Calculated properties

Crystal & Symmetry & Case & Method & Remark & Result \\
\hline
Mn monomer at an A step (square microfacet) on Al(111) & - & - & PBEsol & the same calculation in r2SCAN+rVV10 missed its lab check on metal adatoms; the adatom is metastable, as it's lower once it enters or rearranges the surface & adsorption energy of the adatom attached to the step from the lower terrace, free-atom reference (negative = bound) -3.617 eV \\
HfZrO$_4$ (HZO) & Pc, #7 & N-for-O substitution neighboring a N-for-O substitution (N$_{\mathrm{O}}$–N$_{\mathrm{O}}$), ordered alloy, lowest-energy configuration for each charge state & HSE06 & the spin is unsure; its two charges lie on unlike sites or axes; not checked against measurements & transition level ε(3+/2+) measured from the VBM 1.98 eV; shift per unit pressure of the (+3/+2) defect level measured from the valence band edge, E$_T$ − E$_V$ -28 meV/GPa; pressure dependence of the (+3/+2) level depth below E$_C$, d(E$_C$ − E$_T$)/dP 39 meV/GPa \\
amorphous In-Ga oxide (In:Ga = 1:2) & - & O atom (bonded to 2 In and 2 Ga; to 2 In and 1 Ga without the defect; 3.27 Å from the defect) at interstitial H (charge -1; as H on metal; nearest metals Ga at 1.7 Å, In at 1.9 Å, Ga at 3.0 Å, Ga at 3.3 Å and In at 3.3 Å) & LAK on r2SCAN geometries & such values missed their lab check; a learned potential made the glass; usually not the lowest form at this charge & electric quadrupole coupling constant C_Q of the O-17 nucleus 2.87 MHz \\
PF$_3$ on the mixed aluminum/ruthenium-terminated RuAl (110) surface & - & - & rev-vdW-DF2 & - & nearest-neighbour P_ads–Ru_surf distance 2.19 Å; internal F-P bond length of the adsorbate 1.59 Å \\
surface reaction cyclo[C(CH$_3$)(O)CHCHCHCH](ads) → cyclo[C(CH$_3$)(O)CHCCHCH](ads) + H(ads) on Rh(100) & - & - & rev-vdW-DF2 & - & carbon-hydrogen distance in the activated complex (bond being broken) 1.70 Å; absolute value of the transition-state imaginary frequency, frozen slab 795 cm^-1; net Bader charge of the adsorbate at the transition state -0.71 e; zero-point energy correction to the forward activation energy -0.20 eV \\
clean Ge(100)-p(2×2) with buckled dimers & - & band of the rock of CH3 bonded to N (the 2nd highest in wavenumber of 3 such; 4 modes per cell) at the reacting site after the step Hf(NMe2)4 → Hf(NMe2)3* + NMe2*, 1.3 nm² per periodic cell & PBEsol & not checked against measurements; another conformer than in r2SCAN+rVV10; the product may have lower forms; rough, from few k-points & in-plane IR intensity per cell (x + y) 140 km/mol \\
V$_2$AlC (vanadium aluminum carbide) & P6$_3$/mmc, #194 & diffusion of interstitial N & r2SCAN & not checked against measurements & migration energy E$_m$ within the (001) plane excluding ZPE 2.04 eV; zero-point-corrected activation energy for migration in the (001) plane 2.01 eV \\
free-standing (011)-oriented film of polar orthorhombic HfO$_2$ (Pmn21, 5 cation layers thick) & - & indexed on a 3.4 × 5.1 × 3.8 Å cell, with 2 × (O replaced by 2 F) on each face per 43 Å² cell, faces named by its polarization as cut & r2SCAN+rVV10 & not checked against measurements; the film left that phase as it relaxed, and what it became depends on the search & ⟨q$_{Bader}$⟩ of cations in cation layer 1 (numbered from the surface that P points to) 2.69 e; ⟨q$_{Bader}$⟩ of cations in cation layer 2 (numbered from the surface that P points to) 2.66 e; ⟨q$_{Bader}$⟩ of cations in cation layer 3 (numbered from the surface that P points to) 2.66 e; ⟨q$_{Bader}$⟩ of cations in cation layer 4 (numbered from the surface that P points to) 2.66 e; ⟨q$_{Bader}$⟩ of cations in cation layer 5 (numbered from the surface that P points to) 2.69 e \\
amorphous Ga-Zn oxide (Ga:Zn = 2:1) & - & 96 O atoms, defect-free, quenched sample 3 & r2SCAN & not checked against measurements; a learned potential made the glass & atom-to-atom spread (1σ) of the initial-state O 1s shift 0.43 eV; minimum initial-state O 1s binding energy shift relative to the mean -1.10 eV; highest initial-state O 1s core-level shift (CLS) with respect to the atoms' mean binding energy 1.07 eV \\
Ta(CH$_3$)$_3$Cl$_2$/Al-terminated Al$_3$Ta(110) with an Ta precoverage of 17.9 nm⁻² & - & slab cell with a surface area of 1.4 nm² & rev-vdW-DF2 & this method missed its lab check on clean surfaces; it may split as it lands & adsorbate binding energy (negative = attractive) -5.51 eV \\
gaseous Mo(N(CH3)2)3I & - & - & ωB97X-D3(BJ) & - & permanent electric dipole moment (μ) 4.37 D \\
amorphous oxide of In and Ga in the atomic ratio 1:1 & - & In atom (bonded to 6 O at 2.09 to 2.28 Å), non-defective cell, melt-quench realization 5 & r2SCAN with semicore states & such values missed their lab check, which had only other elements; a learned potential made the glass & ¹¹⁵In NQCC (C_Q) -126 MHz \\
Ti at the coincidence heterointerface of Ir(111) on Si-terminated 3C-SiC(111) & - & one solute per 0.77 nm² of interface, lattice-matched at 4:3 surface cells with a 30° twist, mismatch strain of 1.9% and 1.9% taken up by SiC & r2SCAN & not checked against measurements; an idealized interface, with no sites tried inside the SiC; the conductor would break within itself first; includes a transfer of charge that parted faces wouldn't have & solute free-surface segregation energy, SiC fracture surface vs bulk Ir substitutional site (negative if favourable) 2.64 eV \\
a single Mg adatom at a close-packed step of Au(100) & - & - & r2SCAN+rVV10 & this method missed its lab check on barriers & E$_a$ for hopping on the upper terrace 0.709 eV; migration barrier along the step bottom, by hopping 0.437 eV; descent saddle-point energy for the hop mechanism, relative to the upper-edge adsorption site 0.913 eV; Ehrlich–Schwöbel barrier via hopping (saddle-point energy at the step minus that on the terrace) 0.284 eV; step-descent barrier by exchange, from the upper step edge 0.325 eV; E$_{ES}$ (exchange), descent saddle relative to terrace saddle -0.303 eV \\
AlSb (F-43m) at a substitutional O doping level of 2.7×10²⁰ cm⁻³ (Sb-site dopant fraction x = 1.56%) & - & neutral dopant superlattice, lattice fixed at the undoped r2SCAN+rVV10 value, 3m site, without SOC & TASK on r2SCAN geometries & not checked against measurements & M$_{tot}$ per dopant 1 μ_B; μ(O) 0.03 μ_B; moment carried by the atoms neighbouring oxygen 0.21 μ_B \\
Mo/o-HfO$_2$/Mo stack in short circuit ((001)-oriented Pca2_1 film, (110)-oriented metal) & - & 8 cation planes thick, bcc Mo strained to fit the film, abrupt single-domain model, polarization counted from cubic fluorite, with 1/2 O added for each outermost cation at its top interface & PBEsol with a finer k-mesh on r2SCAN+rVV10 geometries & not checked against measurements & up-polarity energy with respect to down polarity -0.01 J m⁻² \\
α-aluminium oxide & - & Y-for-Al substitution neighboring an O interstitial (Y$_{\mathrm{Al}}$–O$_{\mathrm{i}}$), charge +1, C1 symmetry, atom: the defect's O, with 1 O, 1 Al and 1 Y as neighbours & r2SCAN & - & on-site IFC along the stiffest principal axis (rest of the lattice fixed) 40.5 eV/Å²; self-force constant along the middle principal axis with the rest of the lattice frozen 19.9 eV/Å²; on-site force constant along the softest direction (all other atoms fixed) 7.86 eV/Å² \\
unsupported ultrathin film of rutile-phase TiO$_2$ (P42/mnm) consisting of 6 cation planes parallel to (101) & - & 2×1 cell, 1 × (O → 2 Cl) on each face, 50 Å² cell & r2SCAN+rVV10 & not checked against measurements & diagonal component of the surface stress tensor along the 9.17 Å cell edge (tension positive) -0.11 N/m; surface stress component perpendicular to the 9.17 Å axis (positive in tension) 0.18 N/m; magnitude of the surface shear stress along the 9.17 Å cell edge 0.02 N/m \\
MoP & P-6m2 & Ca migration by the vacancy mechanism, on Mo's site, paired with a vacancy of Mo, rich limits set by the pure elements or spontaneous vacancies, ignoring other compounds & optB86b-vdW on r2SCAN geometries & the same calculation in r2SCAN missed its lab check; a structure wasn't relaxed in its final electronic state; diffusion in real samples may be far faster & activation energy of diffusion with equilibrium vacancies, Mo-rich 5.92 eV; activation energy of diffusion with equilibrium vacancies, P-rich 4.55 eV \\
Hf diffusion along the (11-21)[1-100] symmetric tilt grain boundary in hcp Ru & - & - & RPBE & the same calculation in r2SCAN missed its lab check & energy barrier for migration along [1-100] of the pair formed by Hf on a Ru site and a Ru vacancy 1.73 eV; energy barrier for migration along [11-2-6] of the pair formed by Hf on a Ru site and a Ru vacancy 1.77 eV \\
CH$_3$CH(CH$_3$)CH$_3$(ads) → CH$_3$CH(CH$_2$)CH$_3$(ads) + H(ads) on Al-terminated Ni$_2$Al$_3$(10-11) & - & - & RPBE//rev-vdW-DF2 & the reactant is unbound in this method, so this means little & intrinsic activation energy of the surface step, from the adsorbed reactant 1.30 eV \\
amorphous oxide of In and Ga in the atomic ratio 2:1 & - & O atom (neighbours Ga at 1.96 Å (which has 5 O), In at 2.08 Å (6 O), In at 2.08 Å (5 O); 2.61 Å from the defect) at an O vacancy holding one H (charge +1; as H on metal; the missing O was bonded to 4 In; nearest metals In at 2.2 Å, In at 2.2 Å, In at 2.4 Å, In at 2.6 Å and In at 3.6 Å) & HSE06 on r2SCAN geometries & such values missed their lab check; a learned potential made the glass & electric quadrupole coupling constant C_Q of the O-17 nucleus 5.32 MHz; EFG asymmetry parameter η 0.09 \\
Si–Ge bond cleavage in SiH$_2$(GeH$_3$)-GeH$_3$ (a cluster model of SiGe) by F⁻ in aqueous solution & - & 2 additional explicit water molecules, 1 M etchant, associative pathway, not the lowest path found & PBE0-D3(BJ)/SMD//B3LYP-D4 & this method missed its lab check; rough, as a constrained structure stands in for a saddle; ωB97M-V's barriers for Ge and SiGe are far above those from measured etch rates & ΔG‡ at 25 °C (maximum rise in G from the reactants or any prior minimum) 74.1 kJ mol⁻¹ \\
amorphous indium gallium zinc oxide with an atomic ratio of In:Ga:Zn = 2:3:1 & - & O atom (of a hydroxyl; neighbours Ga at 2.02 Å (which has 5 O), Ga at 2.04 Å (6 O), Ga at 2.23 Å (5 O); H at 0.969 Å; 0.97 Å from the defect) at interstitial H (charge -1; as a hydroxyl; nearest metals Ga at 2.4 Å, Ga at 2.5 Å, In at 2.6 Å, Ga at 2.7 Å and In at 2.9 Å) & HSE06 on r2SCAN geometries & such values missed their lab check; a learned potential made the glass; it may ionize in a larger cell; metals trap two of the electrons, and in HSE06 such forms are almost never as stable as charge +1; the sign means little, as η is near 1 & electric quadrupole coupling constant C_Q of the O-17 nucleus -6.62 MHz; EFG asymmetry parameter η 0.92 \\
Hf(NH)F₂(ads) → HfF₂(ads) + NH(ads) on mixed-terminated (Hf/N) HfN(100) & - & - & r2SCAN+rVV10//rev-vdW-DF2 & the same calculation in rev-vdW-DF2 missed its lab check & intrinsic activation energy of the surface step, from the adsorbed reactant 2.04 eV \\
interstitial O$_2$ in a-InGaZnO with In:Ga:Zn = 2:1:3 & - & at a site beside a void where it rests at charge 0 as a triplet O2 molecule, with O bonded to Zn at 2.36 Å, Zn at 2.43 Å, and O bonded to Zn at 2.20 Å & DD-PBE0 & a learned potential made the glass; not checked against measurements, and a related check on crystals missed; one site in one model; includes a lasting rearrangement of the glass & transition level ε(-/2-) measured down from the CBM 1.44 eV \\
an extra Zn atom in amorphous Cu50Zr50 & - & relaxed from the largest voids, mean over sites & PBEsol on r2SCAN geometries & not checked against measurements; a learned potential made the glass; other atoms move most in some hops & solution energy at the saddle point of the lowest-barrier hop, relative to bulk Zn 0.69 eV \\
gaseous AsS & - & name: arsenic monosulfide & G0W0@ωB97X-D3(BJ)//ωB97X-D3(BJ) & not checked against measurements & binding energy of occupied level 1 counted down from the HOMO, degenerate levels counted once 7.9 eV; binding energy of occupied level 2 counted down from the HOMO, degenerate levels counted once 10.5 eV; binding energy of occupied level 3 counted down from the HOMO, degenerate levels counted once 11.1 eV; binding energy of occupied level 4 counted down from the HOMO, degenerate levels counted once 11.5 eV; binding energy of occupied level 5 counted down from the HOMO, degenerate levels counted once 11.5 eV; binding energy of occupied level 6 counted down from the HOMO, degenerate levels counted once 11.9 eV \\
cubic diamond (carbon) & - & NV center (N$_{\mathrm{C}}$–V$_{\mathrm{C}}$), net spin moment: 2 μB for charge -1, 1 μB for charge -2 & HSE06 & such values missed their lab check & spectral width of the emission at T = 0 K (e⁻ capture, initial q = -1) 0.22 eV; emission bandwidth at 0 K for hole capture by a center of charge -2 0.22 eV \\
formation of SiH$_2$* and I* from adsorbed SiH$_2$I on (010)-oriented ScSi with Sc/Si surface termination (Miller indices for c < a < b) & - & - & RPBE//rev-vdW-DF2 & not checked against measurements; a bond is so stretched that an adsorbate may be little more than its pieces & reaction energy at infinite separation of the adsorbed species -0.84 eV \\
OH-covered a-InGaZnO$_4$ with 6.9 OH nm⁻² & - & reaction O-SnBr3* + H2O → O-SnBr2(OH)* + HBr (co-reactant's ligand exchange; following O-H* + SnBr4 → O-SnBr3* + HBr; the grafted Sn is bonded to three O of the surface), in-plane supercell area 1.16 nm² & RPBE//r2SCAN+rVV10 & r2SCAN+rVV10 missed its lab check on barriers; a lower path may exist; one patch of a glass that a learned potential made; other bonds change too; the barrier may be largely the molecule's release from another site; the saddle may be that of another motion & highest minimum-to-saddle barrier 1.54 eV; E$_{TS}$ − E(separated reactants) 0.92 eV; ΔE‡_rev (referenced to an intermediate) 0.63 eV; max(E$_j$ − E$_i$) over all states i and later states j of the reaction path, including the desorbed state 1.54 eV \\
ZB gallium(III) arsenide & - & Ga-on-As antisite defect (Ga$_{\mathrm{As}}$), net spin moment: 3 μB for charge +1, 2 μB for charge 0 & r2SCAN + one-dimensional multiphonon theory with HSE06 coupling & the spin is unsure; one charge would lose its carrier to a band; such values missed their lab check badly, and real capture can be far faster & direct multiphonon hole capture cross-section at 300 K, charge state 0 1.5e-16 cm² \\